First-principles data

r²SCAN predicts that Ag2 Al2 Ge1 S6 (space group C2/m) has a mean atoms-in-molecules (AIM) basin volume for Ag of 24.6 Å^3, a mean atoms-in-molecules (AIM) basin volume for Al of 4.6 Å^3, a mean atoms-in-molecules (AIM) basin volume for Ge of 10.4 Å^3 and a mean atoms-in-molecules (AIM) basin volume for S of 25.7 Å^3.
r2SCAN+rVV10 gives Ac1 As2 K1 Li2 (space group P3̄m1) a mean atoms-in-molecules (AIM) basin volume for K of 22.8 Å^3, a mean atoms-in-molecules (AIM) basin volume for Li of 4.2 Å^3, a mean atoms-in-molecules (AIM) basin volume for Ac of 26.8 Å^3 and a mean atoms-in-molecules (AIM) basin volume for As of 47.4 Å^3.
r2SCAN+rVV10 gives KLaTe4 (space group P4/nbm) a mean atoms-in-molecules (AIM) basin volume for K of 22.2 Å^3, a mean atoms-in-molecules (AIM) basin volume for La of 23.0 Å^3 and a mean atoms-in-molecules (AIM) basin volume for Te of 42.0 Å^3.
r²SCAN predicts that Ge1 In3 Sr2 (space group Cm) has a mean atoms-in-molecules (AIM) basin volume for Sr of 21.2 Å^3, a mean atoms-in-molecules (AIM) basin volume for In of 32.2 Å^3 and a mean atoms-in-molecules (AIM) basin volume for Ge of 32.4 Å^3.
r²SCAN predicts that Ca1 Ga1 In1 Sn1 (space group Pmmm) has a mean atoms-in-molecules (AIM) basin volume for Ca of 14.0 Å^3, a mean atoms-in-molecules (AIM) basin volume for In of 26.7 Å^3, a mean atoms-in-molecules (AIM) basin volume for Ga of 25.1 Å^3 and a mean atoms-in-molecules (AIM) basin volume for Sn of 31.0 Å^3.
r²SCAN predicts that Ca1 Ga1 In5 (space group P4/mmm) has a mean atoms-in-molecules (AIM) basin volume for Ca of 14.8 Å^3, a mean atoms-in-molecules (AIM) basin volume for In of 29.0 Å^3 and a mean atoms-in-molecules (AIM) basin volume for Ga of 20.9 Å^3.
r²SCAN gives Sc1 Zn3 (space group Pnma) a mean atoms-in-molecules (AIM) basin volume for Sc of 12.0 Å^3 and a mean atoms-in-molecules (AIM) basin volume for Zn of 17.6 Å^3.
r²SCAN predicts that Al5 Ga12 Zn2 (space group C2/m) has a mean atoms-in-molecules (AIM) basin volume for Zn of 15.7 Å^3, a mean atoms-in-molecules (AIM) basin volume for Ga of 19.2 Å^3 and a mean atoms-in-molecules (AIM) basin volume for Al of 14.5 Å^3.
r²SCAN gives Au2 Cu4 Pt3 (space group C2/m) a mean atoms-in-molecules (AIM) basin volume for Pt of 17.2 Å^3, a mean atoms-in-molecules (AIM) basin volume for Cu of 10.5 Å^3 and a mean atoms-in-molecules (AIM) basin volume for Au of 17.0 Å^3.
r²SCAN predicts that Mo1 V1 Zn4 (space group F4̄3m) has a mean atoms-in-molecules (AIM) basin volume for V of 12.3 Å^3, a mean atoms-in-molecules (AIM) basin volume for Mo of 18.3 Å^3 and a mean atoms-in-molecules (AIM) basin volume for Zn of 13.2 Å^3.
r²SCAN predicts that B2 Hf2 Ti1 (space group Immm) has a mean atoms-in-molecules (AIM) basin volume for Hf of 14.8 Å^3, a mean atoms-in-molecules (AIM) basin volume for Ti of 12.1 Å^3 and a mean atoms-in-molecules (AIM) basin volume for B of 13.7 Å^3.
r2SCAN+rVV10 predicts that molybdenum ditelluride (MoTe₂) (space group P6₃mc) has a mean atoms-in-molecules (AIM) basin volume for Mo of 16.1 Å^3 and a mean atoms-in-molecules (AIM) basin volume for Te of 31.0 Å^3.